First-principles data

* Rh2AlGaGe [Cm]: DFT-r2SCAN DOS within ~0.4 eV of EF 0.411 states/eV per atom, energy of mixing ΔE_mix (reference states: Rh2Ga2Ge and Rh2Al2Ge, both in space group P-3m1) -4.686 meV atom⁻¹
* monoclinic SrAs3 [C2/m, no. 12]: rMS-RPBEl DOS within ~0.4 eV of EF 0.097 states/eV per atom
* orthorhombic Li3NbO4(010) [Pmn2_1, no. 31], 11.2 Å thick layer: r²SCAN+D3(BJ)-ATM specific surface energy 0.65 J/m²
* PtPdCuSn [I-4m2], Mn substituting for Pt, 1 in 8: DFT-r2SCAN DOS within ~0.4 eV of EF 0.376 states/eV per atom, electron spin polarization in an energy window around EF -2.13 %, total spin moment ms of the cell 3.104 μ_B, highest spin magnetic moment among all atomic sites 3.911 μ_B
* CaBiO3 [R3], Na substituting for Ca (site 2 of 2), 25% Na: SCAN+rVV10 total spin moment ms of the cell 1 μ_B, highest spin magnetic moment among all atomic sites 0.173 μ_B
* Mg2CuNiGe2, (010) film, about 12 Å thick ({001} on the underlying tetragonal axes), with In for the outermost Mg: DFT-PBEsol avg. NN distance rNN 2.546 Å, separation of the outermost nuclei along the surface normal 11.17 Å, separation between a replacement atom and the closest atom in the rest of the thin film 2.928 Å
* hR24-WB3: rMS-RPBEl DOS within ~0.4 eV of EF 0.091 states/eV per atom
* tetragonal Bi2O2ClBr [P4mm, no. 99], nanosheet, 1 monolayer: HSE06@PBE theoretical band-gap energy 3.51 eV